With PBEsol, we obtain for CdHgZn₃S₃Te₂ [Cm] a ΔE_mix vs. Cm Cd₂Zn₃S₃Te₂ and Cm Hg₂Zn₃S₃Te₂ of 1.084 meV atom⁻¹.